Relaxed structures from a DFT study of N on O's site near the interface of amorphous SiO2 on amorphous InGaZnO4

They can include metastable forms and reference structures, such as a clean host or a free molecule. Learned potentials proposed many of the starting structures, and made any amorphous part.

A periodic cell (Ga40In40NO299Si70Zn40, charge +3, net moment 2 μB), relaxed in HSE06:
490
Lattice="11 11 0 -11 11 0 0 0 26.3236" pbc="T T T"
O -6.227 10.307 0.008
O 4.77 10.298 0.016
O -4.102 15.548 0.012
Si -1.675 10.051 0.099
Si 9.329 10.089 0.1
O -3.364 9.957 0.204
O 7.637 9.959 0.184
O -1.201 11.514 0.413
O -4.255 12.886 0.425
O 6.721 12.892 0.421
O 1.549 7.481 0.519
O 9.77 11.549 0.472
Zn -2.11 13.117 0.473
O 1.571 18.49 0.514
Zn 0.426 5.795 0.593
Zn 8.845 13.15 0.571
O -6.325 14.74 0.573
O 4.653 14.749 0.569
Zn 0.445 16.81 0.554
O 2.174 2.495 0.727
Ga -4.722 11.144 0.714
Ga 6.283 11.149 0.711
O 2.166 13.491 0.714
O -8.842 10.431 0.814
O 2.155 10.441 0.816
In -5.611 5.794 0.907
In 5.387 5.792 0.892
O -1.484 6.02 0.999
O -1.462 17.047 0.978
O -4.367 7.456 1.124
O 6.621 7.464 1.1
O -1.003 9.018 1.183
O -0.992 20.033 1.16
In -2.41 18.609 1.804
In -2.4 7.578 1.86
Ga 0.915 8.697 1.91
Ga 0.94 19.72 1.891
Zn 2.987 3.867 1.969
Zn 3.024 14.849 1.953
O -1.903 14.204 2.075
O -1.935 3.192 2.186
O 1.045 4.723 2.212
In -9.088 11.99 2.183
In 1.895 11.995 2.18
O 1.062 15.715 2.161
O -4.978 10.78 2.483
O 6.028 10.783 2.477
O 4.303 5.398 2.662
Zn -6.41 9.377 2.737
Zn 4.579 9.389 2.677
O 4.312 16.415 2.679
O 2.699 8.456 2.842
Ga -0.291 14.581 2.812
Ga -0.31 3.593 2.872
O -8.275 8.457 2.857
O -0.02 7.453 3.091
O 0.732 10.239 3.12
O -10.254 10.256 3.101
O 0.011 18.474 3.082
Zn -3.133 13.395 3.242
O -4.978 13.816 3.222
O 5.982 13.838 3.2
O 0.448 12.993 3.329
O 0.493 2.016 3.357
O -7.51 10.928 3.389
O 3.493 10.935 3.357
O -7.845 13.529 3.444
O 3.116 13.527 3.449
Zn 7.838 13.468 3.434
O 8.147 8.519 3.622
Zn 3.653 6.985 3.727
O -2.847 8.522 3.656
Zn -3.597 10.272 3.815
Zn 7.394 10.279 3.82
Ga -5.472 15.489 3.771
Ga 5.523 15.504 3.805
Zn 0.845 16.878 3.816
Zn 3.661 17.987 3.783
Zn 0.784 5.877 3.922
O -4.013 16.604 3.879
O -4.013 5.599 3.964
In -5.98 12.193 4.019
In 5.015 12.205 4.008
O 5.122 8.229 4.229
Ga -8.789 9.829 4.171
Ga 2.225 9.842 4.154
O -2.46 11.838 4.17
O 8.529 11.821 4.221
O -5.865 8.224 4.312
O -0.662 4.474 4.525
O -0.648 15.489 4.459
In -0.395 0.6 4.593
In -0.387 11.585 4.626
In -1.074 19.104 4.725
Zn 6.815 7.399 4.79
In -1.046 8.135 4.755
Zn -4.154 7.388 4.87
O 2.416 6.129 4.963
O 2.383 17.125 4.958
Ga -8.492 13.159 5.139
Ga 2.529 13.164 5.167
In -2.6 15.893 5.245
O -4.796 10.909 5.279
O 6.181 10.908 5.276
In -2.619 4.906 5.384
O -9.309 11.526 5.419
O 1.694 11.53 5.418
O -6.248 15.579 5.444
O 4.714 15.546 5.463
O 7.258 14.135 5.623
O -0.502 20.802 5.635
O -8.442 8.979 5.728
O 2.671 9.018 5.703
O -0.503 9.821 5.7
O -3.745 14.188 5.696
O -2.376 6.919 5.832
O -2.43 17.906 5.821
Zn 5.008 9.365 5.931
O 4.213 12.826 5.915
O -6.793 12.852 5.908
Zn -5.907 9.313 6.001
O 0.227 7.013 6.094
O 0.114 18.025 6.145
O -0.968 1.733 6.346
O 1.808 3.514 6.252
Zn -0.213 3.555 6.336
Ga 3.115 4.921 6.253
In -3.152 12.204 6.283
In 7.84 12.192 6.348
O -0.975 12.796 6.316
O 1.82 14.509 6.284
Zn -0.18 14.568 6.256
Ga 3.106 15.945 6.295
Ga 1.942 7.515 6.496
Ga 1.828 18.497 6.534
Ga -5.382 14.506 6.723
Ga 5.621 14.511 6.747
O 6.143 7.968 6.879
O -4.733 7.967 6.999
O -1.643 15.681 7.212
O -1.575 4.755 7.288
In -9.004 10.446 7.266
In 1.998 10.456 7.273
O 3.193 6.404 7.417
Zn 9.997 10.131 7.416
O 8.13 10.322 7.433
Ga -1.088 17.487 7.428
Ga -0.992 6.606 7.458
O -2.828 10.557 7.516
O 2.866 17.313 7.483
Zn -0.972 9.798 7.568
O -6.77 10.142 7.554
O 4.256 10.122 7.621
Ga -6.539 11.966 7.647
O -4.91 12.833 7.612
O 6.084 12.81 7.625
O -4.436 4.905 7.675
Ga 4.459 11.949 7.673
O -7.107 14.852 7.827
O -4.595 15.918 7.813
Zn 5.176 6.623 7.909
Ga -3.454 8.871 7.944
O 3.956 14.861 7.892
Ga 7.378 8.746 7.977
O 1.653 8.561 8.143
O -8.299 12.226 8.223
O 2.699 12.235 8.207
O 1.53 19.608 8.209
O -1.769 8.106 8.252
Zn -0.712 12.595 8.321
Zn -0.712 1.667 8.443
Ga 2.285 2.993 8.382
Zn -5.262 6.629 8.416
Ga 2.335 14.002 8.423
O 0.294 10.922 8.47
O -10.71 10.986 8.451
O 8.416 13.201 8.461
Ga -3.074 15.051 8.511
O -2.298 18.481 8.523
Ga -3.059 4.03 8.605
O -2.566 13.265 8.562
O 0.475 3.238 8.727
O 0.422 6.111 8.706
O 0.496 14.205 8.774
O 0.22 17.174 8.819
In 2.268 6.985 9.413
Ga -4.241 12.492 9.382
Ga 6.718 12.546 9.44
In 2.256 17.972 9.412
O -6.664 7.634 9.475
O 4.501 7.596 9.569
O -4.152 9.184 9.637
Ga -0.232 4.7 9.656
O 6.884 9.083 9.732
In -6.27 9.613 9.727
O -6.014 11.713 9.668
O 4.973 11.722 9.724
Zn -6.313 15.074 9.687
Ga -0.223 15.639 9.685
In 4.751 9.635 9.845
Zn 4.763 15.088 9.806
O -2.063 4.904 9.917
O 6.571 14.354 9.937
O -2.099 15.915 9.894
O -4.541 14.321 9.982
Zn 0.874 20.642 10.013
Zn 0.855 9.72 10.069
O 3.003 3.054 10.184
O 3.042 14.039 10.234
Ga -2.523 17.696 10.18
O -4.688 6.187 10.43
O 3.535 5.561 10.502
O 3.467 16.564 10.573
O -8.176 10.119 10.737
O 2.769 10.166 10.769
O -0.762 10.51 10.906
O 10.313 10.476 10.856
O -3.448 11.834 10.909
O 7.591 11.793 10.857
In -7.96 12.133 10.875
In -2.709 9.825 10.95
In 8.355 9.869 11.017
In 3.058 12.16 10.999
O 1.365 8.026 11.073
O -4.333 17.157 11.107
O 1.384 18.988 11.107
Ga -3.06 5.853 11.225
O 0.538 5.012 11.309
Ga -6.225 6.727 11.303
Ga 4.679 6.828 11.387
O 0.485 15.979 11.363
O -1.247 2.536 11.46
Zn 2.38 4.325 11.518
Zn 2.345 15.291 11.544
O -1.826 18.594 11.54
O -1.991 7.26 11.697
O -1.429 13.628 11.715
In -3.435 13.835 11.708
In 7.73 13.675 11.866
Ga -0.407 0.957 11.952
O 1.289 1.625 12.026
O -6.254 8.486 12.033
O 4.728 8.665 12.005
Ga -0.502 12.013 11.958
O 1.186 12.734 12.038
N -3.921 16.346 12.012
In 0.129 6.945 12.378
O 5.703 13.538 12.366
In 0.185 17.924 12.435
Zn -0.458 3.896 12.612
O -3.409 4.654 12.584
In -8.287 8.925 12.716
In 2.653 8.994 12.799
Zn -0.379 14.881 12.751
O -3.389 9.505 12.865
O 7.564 9.547 12.9
O -7.32 12.397 12.85
O 4.477 6.036 13.026
O 3.572 12.159 13.047
O -4.968 13.754 13.008
O 4.544 16.711 13.064
O 2.493 4.293 13.442
O 2.185 17.876 13.422
O 2.094 6.976 13.47
Zn -2.471 7.888 13.537
Ga -5.22 9.174 13.488
Ga 5.741 9.238 13.534
O 9.909 11.021 13.453
O -5.074 11.13 13.496
O -1.138 11.153 13.521
Si 5.082 12.575 13.537
O 2.402 15.2 13.48
Zn -2.51 18.928 13.503
Si -5.897 12.52 13.58
O -0.744 5.53 13.673
O -0.602 8.481 13.685
O -9.641 10.087 13.728
O 5.898 11.179 13.696
O -0.912 16.532 13.678
O 1.319 10.271 13.759
Zn -3.122 11.256 13.821
O -0.625 19.356 13.772
Si 3.137 5.762 13.887
In 5.947 15.25 13.907
Si 3.117 16.629 13.915
In 1.974 2.215 13.973
Zn 7.873 11.217 13.986
O 8.239 13.119 14.041
O -0.132 2.709 14.115
In 1.924 13.069 14.06
Si -0.197 9.953 14.192
Si -0.162 20.862 14.174
O 6.655 7.731 14.343
O -0.152 13.714 14.281
O -4.349 7.726 14.351
O 4.078 9.239 14.523
O -6.866 9.291 14.482
O -2.853 13.095 14.577
O 5.034 13.584 14.769
Si -1.5 2.577 14.984
O -6.151 13.025 15.071
Si -1.223 5.481 15.215
O -4.559 16.208 15.249
Si -1.422 13.566 15.257
In -4.559 14.261 15.252
Si -1.244 16.514 15.272
O -2.333 6.673 15.411
O -4.614 5.308 15.537
O 3.456 5.708 15.482
O 3.457 16.646 15.489
Si -4.027 17.665 15.534
O -2.37 17.658 15.503
O -1.875 4.048 15.555
Si -3.984 6.744 15.607
O -1.865 15.071 15.726
O -0.585 21.035 15.742
O -0.627 10.055 15.764
O 2.06 2.089 15.948
O 2.089 13.043 16.031
Si -6.88 9.748 16.052
Si 4.065 9.711 16.096
O 0.086 16.742 16.128
O -1.228 1.566 16.209
O 0.045 5.725 16.161
O -5.496 10.567 16.294
O 5.421 10.565 16.294
O -8.169 10.617 16.433
O 7.923 10.819 16.395
O 2.772 10.563 16.501
O -1.074 12.571 16.461
O -3.023 10.881 16.61
Si 9.539 11.033 16.654
Si -1.405 11.016 16.795
Si 3.579 5.151 16.992
O 6.529 7.246 16.959
O -4.347 7.464 16.999
O -6.463 14.821 17.013
Si 3.632 16.151 17.03
O -6.788 8.502 17.056
O 4.192 8.467 17.096
Si -8.543 12.06 17.087
O 4.435 14.777 17.103
Si 6.544 11.201 17.239
Si 2.496 12.026 17.184
Si -4.452 11.242 17.295
O -4.688 12.895 17.33
O 6.334 12.796 17.381
O 2.098 4.865 17.578
Si 0.603 5.505 17.646
O 2.129 15.994 17.629
Si 0.614 16.539 17.642
Si -5.728 7.569 17.841
Si 5.215 7.491 17.865
O 4.367 6.13 18.011
O 3.831 12.438 18.014
O -7.251 12.509 17.996
Si 5.001 13.549 17.955
Si -6.073 13.58 17.978
O 4.484 17.174 17.956
O 9.901 10.785 18.193
O -9.74 11.907 18.152
O 0.665 6.985 18.295
O -0.98 10.698 18.303
O 1.334 11.913 18.298
O 0.565 18.013 18.305
O -0.395 4.567 18.506
O -0.368 15.532 18.453
O 6.546 10.541 18.712
O -4.594 10.727 18.807
Si -0.061 0.714 19.036
Si -0.008 11.704 19.142
O -0.882 2.082 19.279
O 5.789 8.091 19.259
O -5.233 8.194 19.257
O -0.875 13.06 19.318
O -5.644 14.113 19.429
O 5.402 14.092 19.431
O 2.664 8.121 19.618
O 2.601 19.143 19.612
Si 1.225 7.393 19.739
Si -0.614 14.585 19.747
Si 1.165 18.403 19.74
Si -0.649 3.589 19.768
Si 5.924 9.605 19.871
Si -5.143 9.679 19.919
O 4.402 9.969 20.302
O -6.666 9.993 20.369
O -10.665 11.036 20.432
O 3.162 15.028 20.427
O 3.131 3.973 20.466
O 0.24 8.421 20.501
O 0.172 19.407 20.521
O 1.415 6.043 20.594
O 0.334 11.065 20.57
O 1.38 17.047 20.575
O 0.658 3.544 20.699
O -1.891 4.098 20.694
O 0.7 14.538 20.664
Si -6.291 14.851 20.708
Si 4.739 14.854 20.674
O -1.851 15.135 20.66
O 5.261 5.361 20.879
Si -7.666 8.838 20.885
Si 3.394 8.847 20.872
O 5.3 16.364 20.874
Si 1.792 4.577 21.115
Si 1.817 15.591 21.086
O -4.255 9.797 21.248
O 6.769 9.757 21.23
Si 0.624 20.74 21.336
Si 0.678 9.72 21.379
O -6.927 7.662 21.73
O -8.816 9.575 21.744
O 2.254 9.597 21.732
O 4.114 7.685 21.752
O -5.998 13.994 22.037
O 4.979 14.014 22.03
Si -5.968 6.41 22.074
Si 5.039 6.41 22.087
Si -2.137 14.993 22.246
Si -2.178 3.945 22.278
O 6.513 6.934 22.429
O -4.512 6.975 22.435
O 7.554 13.997 22.541
O -3.426 14.072 22.512
O 1.936 4.702 22.709
O 1.951 15.715 22.683
O -0.177 20.873 22.707
O -2.069 8.004 22.836
O -0.098 9.742 22.773
Si -4.182 10.37 22.777
Si 6.761 10.355 22.755
O 6.061 11.81 22.842
O -4.837 11.844 22.883
O -2.081 19.064 22.851
O -0.836 3.421 23.006
O -2.477 5.383 23.019
Si -4.832 13.438 23
Si 6.116 13.405 22.991
O -0.799 14.441 22.961
O -2.401 16.432 22.995
O -2.593 10.578 23.06
O 8.328 10.621 23.102
Si -3.132 6.866 23.217
Si -3.106 17.889 23.216
O 4.379 5.575 23.339
O 4.386 16.576 23.333
Si -1.524 9.429 23.409
Si 9.443 9.505 23.406
O 6.101 9.35 23.811
O -4.844 9.384 23.845
Si 2.933 5.062 23.906
Si 2.94 16.06 23.892
O 5.786 13.847 24.521
O -5.166 13.886 24.524
Si -0.411 14.458 24.533
Si -0.427 3.448 24.573
O 2.361 6.343 24.728
O 2.371 17.34 24.726
O 0.746 2.37 24.832
O 2.987 3.703 24.806
O -3.404 6.913 24.826
O 0.745 13.368 24.811
O 2.98 14.7 24.79
O -3.391 17.916 24.823
O -1.321 9.369 25.002
O -1.285 20.457 24.988
O -8.16 9.085 25.064
O 2.827 9.084 25.075
O -8.012 11.925 25.115
O 2.989 11.921 25.107
O -0.112 4.937 25.177
O -0.103 15.938 25.158
O -1.86 3.175 25.321
O -1.86 14.183 25.253
Si 2.256 2.372 25.427
Si 2.253 13.368 25.415
In -2.301 5.259 25.627
In -4.799 8.439 25.615
In 6.18 8.447 25.599
In -2.287 16.26 25.622
Si 2.744 7.576 25.704
Si 2.764 18.577 25.694
Si -7.828 10.477 25.872
Si 3.165 10.478 25.875
Si -5.02 14.207 26.098
Si 5.952 14.202 26.086
O -6.685 7.28 26.172
O 4.297 7.278 26.182
O -4.131 4.546 26.305

A periodic cell (Ga40In40NO299Si70Zn40, charge +2, net moment 1 μB), relaxed in HSE06:
490
Lattice="11 11 0 -11 11 0 0 0 26.3236" pbc="T T T"
O -6.248 10.321 0.041
O 4.768 10.31 0.019
O -4.113 15.556 0.034
Si -1.694 10.074 0.097
Si 9.328 10.102 0.086
O -3.384 9.966 0.196
O 7.635 9.966 0.172
O -1.243 11.542 0.419
O 9.753 11.572 0.424
O -4.282 12.896 0.424
O 6.706 12.904 0.397
O 1.551 7.495 0.523
O 1.585 18.49 0.525
Zn -2.167 2.172 0.586
Zn 0.428 5.809 0.592
Zn -2.15 13.146 0.564
O -6.347 14.765 0.578
O 4.642 14.77 0.559
Zn 0.445 16.821 0.568
O 2.177 2.498 0.744
Ga -4.73 11.156 0.732
Ga 6.285 11.161 0.708
O 2.176 13.496 0.723
O -8.867 10.428 0.837
O 2.154 10.452 0.825
In -5.606 5.807 0.915
In 5.386 5.811 0.908
O -1.478 6.043 1.003
O -1.461 17.068 0.99
O -4.354 7.463 1.127
O 6.628 7.481 1.1
O -1.006 9.038 1.17
O -0.981 20.068 1.161
In -2.398 18.641 1.804
In -2.388 7.597 1.881
Ga 0.93 8.72 1.912
Ga 0.98 19.751 1.899
Zn 2.997 3.876 1.99
Zn 3.035 14.861 1.963
O -1.933 3.222 2.189
O 1.057 4.736 2.202
In -9.062 12.006 2.216
In 1.912 12.009 2.2
O -1.924 14.219 2.164
O 1.069 15.723 2.164
O -4.949 10.782 2.501
O 6.05 10.798 2.476
O 4.311 5.418 2.673
Zn 4.602 9.403 2.69
O 4.339 16.425 2.692
O 2.721 8.47 2.841
Zn -6.373 9.388 2.757
Ga -0.284 14.595 2.84
Ga -0.299 3.607 2.867
O -8.245 8.476 2.87
O -0.003 7.476 3.096
O -10.219 10.267 3.147
O 0.75 10.257 3.122
O 0.042 18.5 3.08
O -4.989 13.825 3.2
O 6.002 13.853 3.2
O 0.481 2.019 3.333
O 0.459 13.005 3.339
O -7.478 10.948 3.397
O 3.518 10.947 3.371
Zn -3.126 13.459 3.423
O -7.846 13.543 3.479
O 3.135 13.542 3.456
Zn 7.867 13.516 3.483
O 8.172 8.548 3.617
O -2.821 8.527 3.68
Zn 3.667 7.004 3.751
Zn -3.568 10.282 3.839
Zn 7.444 10.317 3.804
Ga -5.454 15.501 3.767
Ga 5.564 15.522 3.812
Zn 0.869 16.9 3.819
Zn 3.693 18.002 3.793
Zn 0.816 5.894 3.91
O -3.999 16.621 3.878
O -3.976 5.623 3.981
In -5.945 12.202 4.05
In 5.046 12.219 4.023
O 5.143 8.245 4.241
Ga -8.741 9.845 4.198
Ga 2.238 9.851 4.156
O -2.435 11.827 4.219
O 8.576 11.849 4.226
O -5.84 8.235 4.32
O -0.631 4.502 4.52
O -0.605 15.525 4.48
In -0.346 0.619 4.617
In -0.364 11.603 4.656
In -1.043 19.124 4.727
Zn 6.849 7.421 4.784
In -1.014 8.148 4.779
Zn -4.133 7.402 4.902
O 2.434 6.124 4.967
O 2.409 17.141 4.958
Ga -8.408 13.169 5.204
Ga 2.57 13.184 5.182
O -4.78 10.905 5.297
O 6.242 10.93 5.273
In -2.572 15.932 5.258
In -2.58 4.942 5.418
O 1.724 11.56 5.425
O -6.228 15.572 5.439
O -9.253 11.546 5.468
O 4.756 15.558 5.471
O -3.674 14.175 5.59
O 7.325 14.158 5.592
O 2.655 9.016 5.699
O -0.445 9.827 5.715
O -0.533 20.831 5.651
O -8.352 9.012 5.756
O -2.402 17.932 5.801
O -2.338 6.945 5.873
Zn 5.065 9.389 5.925
O 4.245 12.833 5.931
Zn -5.886 9.327 6.028
O -6.714 12.866 5.965
O 0.259 7.022 6.122
O 0.15 18.066 6.159
O -0.911 1.774 6.348
O 1.86 3.52 6.295
Zn -0.149 3.589 6.305
Ga 3.154 4.94 6.272
In -3.132 12.202 6.337
In 7.897 12.212 6.339
O -0.952 12.839 6.323
O 1.871 14.531 6.307
Zn -0.136 14.605 6.271
Ga 3.151 15.978 6.299
Ga 1.965 7.529 6.527
Ga 1.868 18.536 6.545
Ga -5.347 14.484 6.693
Ga 5.668 14.533 6.758
O 6.215 8.016 6.879
O -4.703 7.952 6.974
O -1.608 15.696 7.222
O -1.495 4.762 7.309
In -8.849 10.493 7.324
In 2.076 10.478 7.267
O 3.247 6.438 7.404
Ga -0.924 6.615 7.505
Zn 10.078 10.159 7.456
O 8.191 10.4 7.534
O -2.774 10.514 7.478
O 2.948 17.366 7.466
Ga -1.024 17.503 7.473
Zn -0.916 9.822 7.593
O 4.26 10.138 7.552
O -6.66 10.175 7.633
O -4.776 12.934 7.64
O 6.156 12.852 7.591
O -4.36 4.917 7.667
Ga 4.542 11.945 7.706
O -4.522 15.927 7.715
Ga -6.323 11.982 7.813
Zn 5.262 6.64 7.903
Ga -3.408 8.846 7.914
O -7.056 14.9 7.862
O 4.014 14.891 7.907
Ga 7.479 8.773 7.954
O 1.691 8.583 8.195
O 1.576 19.641 8.207
O -1.71 8.112 8.297
O 2.778 12.259 8.284
Zn -0.614 12.634 8.297
Zn -0.624 1.705 8.422
Ga 2.389 3.008 8.443
Zn -5.251 6.643 8.421
O -10.596 11.041 8.437
O 0.376 10.971 8.42
O -8.117 12.243 8.351
Ga 2.383 14.043 8.417
O 8.495 13.208 8.468
Ga -3.041 15.045 8.478
O -2.212 18.526 8.501
Ga -3.001 4.035 8.618
O 0.506 6.124 8.738
O -2.458 13.254 8.659
O 0.578 3.235 8.806
O 0.541 14.243 8.776
O 0.32 17.133 8.779
In 2.405 6.99 9.431
Ga 6.846 12.507 9.406
In 2.288 17.979 9.406
O 4.553 7.616 9.52
O -6.636 7.662 9.484
O -4.08 9.072 9.625
O 5.154 11.624 9.613
Ga -0.166 4.715 9.675
O -5.676 11.691 9.747
Ga -3.941 12.517 9.746
Zn -6.196 15.09 9.702
Ga -0.231 15.662 9.713
O 7.045 8.891 9.796
In -6.148 9.618 9.829
Zn 4.82 15.049 9.838
O -2.009 4.934 9.922
In 4.83 9.606 9.905
O 6.638 14.322 9.926
O -2.117 16.057 9.871
Zn 0.924 9.633 9.99
O -4.401 14.365 9.961
Zn 0.919 20.657 9.995
O 3.069 14.042 10.247
Ga -2.896 17.956 10.181
O -7.876 14.061 10.256
O -4.689 6.15 10.428
O 3.649 5.565 10.51
O 3.504 16.559 10.53
O 2.829 10.139 10.75
O -8.104 10.161 10.738
O -0.692 10.33 10.782
O 10.367 10.522 10.812
In -2.517 9.399 10.925
O 7.647 11.761 10.884
In -8.04 12.159 10.932
In 2.798 12.151 10.904
O -4.327 17.098 10.975
O 1.445 7.987 11.101
In 8.444 9.854 11.104
O -2.951 11.676 11.1
O 1.4 19.024 11.084
Ga -3.063 5.829 11.225
O 0.582 5.014 11.344
Ga -6.226 6.725 11.292
O 0.54 16.045 11.34
Ga 4.947 6.726 11.391
O -1.298 2.576 11.473
Zn 2.465 4.38 11.534
O -1.462 13.906 11.547
In -3.199 15.125 11.512
O -1.868 18.642 11.526
Ga -0.899 12.053 11.599
Zn 2.411 15.321 11.551
O -2.007 7.28 11.664
Ga -0.441 0.998 11.925
O 0.941 12.631 11.87
In 7.678 13.667 11.883
O 1.23 1.727 12.016
O -6.257 8.48 12.02
O 4.786 8.617 11.986
O 5.629 13.565 12.302
In 0.183 6.927 12.395
In 0.144 17.941 12.375
O -5.191 13.549 12.492
Zn -0.469 3.908 12.606
O -3.443 4.66 12.593
In -8.296 8.939 12.727
In 2.684 8.955 12.748
Zn -0.164 14.802 12.719
O -3.433 9.427 12.794
O 3.463 12.18 12.928
O 7.553 9.562 12.967
O -7.464 12.303 12.958
O 4.494 6.024 13.052
N -4.514 14.566 13.053
O 4.488 16.735 13.056
Zn -3.209 11.431 13.166
O -1.175 11.183 13.299
O 9.864 11.027 13.395
O -5.166 11.097 13.35
Si 4.971 12.587 13.449
O 2.286 15.282 13.446
O 2.137 17.948 13.427
O 2.494 4.31 13.463
O 2.1 6.988 13.513
Ga -5.212 9.152 13.475
Ga 5.727 9.227 13.526
Zn -2.535 18.903 13.503
Zn -2.482 7.901 13.597
O -0.607 8.512 13.581
O 5.799 11.189 13.604
Si -5.991 12.45 13.553
O -0.986 16.481 13.588
O -0.779 5.553 13.67
O -9.68 10.124 13.687
O 1.288 10.326 13.736
O -0.643 19.36 13.749
Si 3.159 5.776 13.909
In 5.86 15.255 13.889
Si 3.035 16.661 13.893
In 1.904 2.268 14.002
Si -0.291 10.021 14.041
Zn 7.776 11.246 13.993
In 1.641 12.546 13.954
O -0.181 2.732 14.133
O 8.19 13.124 14.055
Si -0.199 20.878 14.128
O -0.204 13.634 14.243
O 6.624 7.695 14.345
O -4.373 7.715 14.383
O 4.046 9.225 14.502
O -6.875 9.279 14.468
O -2.926 12.925 14.517
O 4.989 13.561 14.709
Si -1.553 2.59 14.994
O -6.023 13.147 14.955
Si -1.52 13.457 15.143
Si -1.24 5.486 15.22
Si -1.313 16.433 15.181
In -4.419 14.351 15.263
O -2.345 6.684 15.424
O -4.614 5.276 15.52
O 3.441 5.733 15.505
O 3.41 16.686 15.467
O -2.392 17.616 15.455
O -1.91 4.064 15.562
Si -4.007 6.718 15.619
O -0.738 10.115 15.607
O -2.019 14.992 15.557
O -4.663 16.276 15.628
Si -4.041 17.721 15.611
O -0.629 21.06 15.696
O 2.065 12.928 15.868
O 2.076 2.099 15.967
Si -6.893 9.751 16.032
Si 4.035 9.685 16.082
O -0.004 16.586 16.085
O -1.276 1.577 16.215
O 0.039 5.711 16.158
O -5.535 10.616 16.244
O 5.383 10.562 16.256
O -8.198 10.605 16.406
O 7.879 10.819 16.383
O -1.154 12.575 16.435
O 2.727 10.505 16.502
Si 9.497 11.035 16.631
O -3.062 10.826 16.73
Si -1.459 11.008 16.742
Si 3.602 5.174 17.007
O -4.371 7.402 17.028
O 6.606 7.467 16.992
O -6.556 14.785 17.035
O 4.411 14.796 17.046
Si 3.577 16.154 16.991
O -6.778 8.522 17.052
O 4.178 8.455 17.097
Si -8.555 12.04 17.087
Si 2.465 12.011 17.1
Si 6.494 11.205 17.216
Si -4.503 11.247 17.293
O 6.306 12.804 17.339
O -4.718 12.9 17.327
O 2.115 4.956 17.621
O 2.078 15.942 17.587
Si 0.549 16.45 17.599
Si 0.594 5.518 17.651
Si -5.762 7.55 17.844
Si 5.249 7.531 17.871
O 3.803 12.443 17.913
Si 4.964 13.559 17.891
O 4.405 17.177 17.943
O 4.473 6.127 17.987
O -7.26 12.461 18.001
Si -6.105 13.565 17.979
O -9.765 11.881 18.136
O -0.9 10.646 18.201
O 9.867 10.773 18.166
O 1.327 11.991 18.243
O 0.491 17.936 18.248
O 0.582 6.996 18.311
O -0.409 15.452 18.448
O -0.381 4.539 18.497
O 6.468 10.563 18.699
O -4.729 10.73 18.8
Si -0.088 0.689 19.015
Si 0.003 11.675 19.076
O -0.895 2.062 19.276
O 5.752 8.114 19.3
O -5.277 8.175 19.265
O -0.912 12.992 19.319
O -5.674 14.092 19.435
O 5.336 14.08 19.384
O 2.607 8.114 19.624
O 2.526 19.07 19.573
Si 1.079 18.344 19.686
Si -0.65 3.569 19.762
Si 1.168 7.383 19.75
Si -0.641 14.514 19.751
Si 5.87 9.637 19.882
Si -5.232 9.672 19.912
O -6.766 9.944 20.347
O 4.343 9.974 20.32
O -10.694 10.992 20.402
O 3.133 15.051 20.433
O 3.113 3.982 20.474
O 0.187 8.392 20.538
O 0.377 11.025 20.493
O 1.273 17 20.547
O 0.09 19.369 20.452
O 1.369 6.024 20.587
Si 4.711 14.841 20.647
O 0.649 3.517 20.706
O -1.892 4.086 20.682
O 0.679 14.478 20.668
Si -6.309 14.844 20.708
O -1.868 15.071 20.673
Si -7.739 8.762 20.847
O 5.254 5.351 20.877
Si 3.349 8.831 20.878
O 5.312 16.334 20.854
Si 1.769 4.568 21.121
Si 1.766 15.57 21.083
O -4.354 9.818 21.246
O 6.728 9.809 21.23
Si 0.561 20.682 21.293
Si 0.646 9.712 21.371
O -6.974 7.601 21.686
O 4.081 7.666 21.742
O -8.891 9.474 21.721
O 2.211 9.556 21.761
Si -5.985 6.379 22.05
O -6.023 13.996 22.044
O 4.965 13.988 21.994
Si 5.016 6.401 22.082
Si -2.189 3.953 22.267
Si -2.161 14.959 22.26
O 6.483 6.936 22.432
O -4.544 6.971 22.428
O -3.448 14.037 22.531
O 7.537 14.01 22.528
O 1.91 4.708 22.715
O -0.165 9.809 22.742
O 1.907 15.726 22.678
O -0.226 20.838 22.667
O -2.105 8.026 22.829
Si -4.256 10.371 22.78
Si 6.732 10.367 22.769
O -2.115 19.046 22.849
O -4.912 11.841 22.924
O 6.047 11.825 22.886
O -0.854 3.429 23.01
O -2.486 5.401 22.983
O -2.665 10.587 23.049
Si -4.869 13.436 23.02
Si 6.099 13.423 22.986
O -0.831 14.421 22.998
O -2.436 16.412 22.975
O 8.302 10.609 23.114
Si -3.155 6.872 23.202
Si -3.134 17.865 23.213
O 4.358 5.566 23.334
O 4.363 16.544 23.304
Si -1.574 9.46 23.397
Si 9.411 9.485 23.402
O 6.069 9.348 23.809
O -4.898 9.368 23.845
Si 2.914 5.061 23.91
Si 2.914 16.057 23.879
O -5.195 13.915 24.535
O 5.768 13.898 24.506
Si -0.444 3.463 24.579
Si -0.434 14.452 24.57
O 2.356 6.348 24.735
O 2.373 17.346 24.719
O 2.966 3.702 24.809
O -3.418 6.912 24.813
O 0.725 13.365 24.841
O 2.954 14.698 24.778
O -3.411 17.898 24.821
O 0.725 2.384 24.852
O -1.346 9.409 24.987
O -1.292 20.442 24.981
O -8.167 9.091 25.079
O 2.824 9.092 25.079
O -8.041 11.922 25.133
O 2.979 11.926 25.109
O -0.123 4.955 25.174
O -0.115 15.941 25.17
O -1.877 3.199 25.329
O -1.872 14.188 25.314
Si 2.237 2.375 25.445
Si 2.241 13.37 25.425
In -2.307 5.282 25.64
In -4.8 8.446 25.624
In 6.176 8.454 25.6
In -2.297 16.266 25.649
Si 2.744 7.584 25.707
Si 2.767 18.577 25.696
Si -7.845 10.479 25.896
Si 3.162 10.486 25.882
Si -5.041 14.221 26.111
Si 5.941 14.222 26.077
O -6.679 7.282 26.167
O 4.298 7.287 26.179
O -4.134 4.559 26.314
